Calculated properties

Crystal; Space group; Case; Method; Remark; Result
Sn(101)/PtTe2(0001), lattice match 2; -; -; r2SCAN+rVV10; -; "work of interfacial separation 0.630 J/m²; shortest interatomic distance across the interface 2.98 angstrom; contact potential difference Φ(Sn) − Φ(PtTe2) -0.102 eV"
Pd(001)/ZrO2-terminated BaZrO3(001) (cubic perovskite structure); -; -; r2SCAN+rVV10; this method failed a lab check: a work of adhesion's change between two substrates; "work of separation (WoS) 1.45 J/m²; work of adhesion (lesser of the work of separation and twice the metal surface energy) 1.45 J/m²; contact angle θ 108 degrees"
amorphous Al0.6Si0.4O0.38N0.88 on GaN; -; -; DFT-r2SCAN; a learned potential made the glass; "density of the dielectric 2.81 g cm⁻³; ion-clamped dielectric constant of the insulator 3.53"
Ni7Ir intermetallic; Fm-3m, no. 225; (110) facet; DFT-r2SCAN; -; γ_surf 2.50 J/m²
Li2S(110)/GaP(110) heterointerface; -; -; r2SCAN+rVV10 with HSE06 band edges; -; "Ev(Li2S) - Ev(GaP) -1.71 eV; Ec(Li2S) - Ec(GaP) 0.407 eV"
GaAs/In0.25Al0.0625Ga0.6875As0.5P0.5 heterojunction on a (001) GaAs substrate; -; -; HSE06+SOC; -; "Ec(In0.25Al0.0625Ga0.6875As0.5P0.5) - Ec(GaAs) 0.107 eV; Ev(GaAs) - Ev(In0.25Al0.0625Ga0.6875As0.5P0.5) 0.218 eV; computed band gap Eg of GaAs 1.30 eV; computed band gap Eg of In0.25Al0.0625Ga0.6875As0.5P0.5 1.63 eV"
CoAl(110)/Pb2O3(100) contact; -; -; r2SCAN+rVV10 with HSE06 band edges; this method failed a lab check: a barrier's change between two metals on one substrate; "n-type Schottky barrier 0.744 eV; p-type Schottky barrier 1.24 eV"
P6/mmm YCu5(0001) on Fm-3m Cu(111); -; -; r2SCAN+rVV10; -; "work of interfacial separation 3.43 J/m²; shortest interatomic distance across the interface 2.47 angstrom; contact potential difference Φ(YCu5) − Φ(Cu) -0.328 eV"